{"formula": "Ba2SnTe3 (barium tin telluride)", "sg": "C2/c, no. 15", "case": "(001) face, 18.1-Å-thick slab", "xc": "GGA-PBEsol", "specific surface energy [J/m2]": 0.34}
{"formula": "In8P6AsSb", "sg": "Pm, no. 6", "case": "neutral phosphorus vacancy (V_P) (site 4 of 6), 32 atoms per supercell", "xc": "r²SCAN", "mean outward displacement of first-shell atoms from the defect site [angstrom]": -0.103, "maximum atomic displacement in the host lattice [angstrom]": 0.333}
{"formula": "GeSi2", "sg": "I41/amd, no. 141", "case": "(110) face, 12.4 Å film with H-terminated surfaces", "xc": "r²SCAN", "electron affinity [eV]": 3.66}
{"formula": "BeZn4S3Te2", "sg": "R3m, no. 160", "case": "(11-20) face, 5.9-Å-thick slab", "xc": "HSE", "mean nearest-neighbour (NN) spacing [angstrom]": 2.318, "film thickness (nucleus to nucleus) [angstrom]": 4.860, "minimum distance between any two atoms [angstrom]": 2.048}
{"formula": "W-Fe-Ni compound WFe2Ni", "sg": "I-4m2, no. 119", "case": "(100) face, 3.6-Å-thick slab", "xc": "SOGGA", "remark": "doubtful: it includes the strain energy of another functional's geometry", "specific surface energy [J/m2]": 3.46}
{"formula": "tetragonal scheelite bismuth orthovanadate", "sg": "I41/a, no. 88", "case": "tungsten-on-vanadium substitution (W_V), site fraction 1/4", "xc": "GGA-PBEsol", "total spin moment ms of the cell [Bohr magnetons]": 0.919, "max. atomic spin moment ms [Bohr magnetons]": 0.221}
{"formula": "Sc-Co-Zn compound Sc3Co2Zn3", "sg": "P-62m, no. 189", "case": "neutral zinc vacancy (V_Zn), 24-atom host supercell, chemical potentials taken from the elemental phases", "xc": "r²SCAN", "E_f [eV]": 1.26}
{"formula": "chalcopyrite silver aluminum disulfide", "sg": "I-42d, no. 122", "case": "neutral aluminum vacancy (V_Al), 40-atom host supercell, chemical potentials taken from the elemental phases", "xc": "GGA-PBEsol", "E_f [eV]": 5.55}
{"formula": "Ga6AlN7", "sg": "R3m", "xc": "GGA-PBEsol", "bulk modulus B0 [GPa]": 190}
{"formula": "Cs4KCuO2Se", "sg": "P4/mmm, no. 123", "case": "bromine-on-selenium substitution (Br_Se), site fraction 1/4", "xc": "r²SCANh", "remark": "doubtful", "total spin moment ms of the cell [Bohr magnetons]": 1}
{"formula": "sodium bisulfide", "sg": "R3m, no. 160", "xc": "DFT-LDA", "remark": "doubtful: it includes the strain energy of another functional's geometry", "ΔEf [eV atom⁻¹]": -0.78, "lab value": "NaHS (R-3m): formation enthalpy -56.76 kcal/mol"}
{"formula": "Ba-Ag compound Ba3Ag5", "sg": "Cmcm, no. 63", "case": "(110) face, 8.9-Å-thick slab", "xc": "HSE", "workfunction [eV]": 2.59}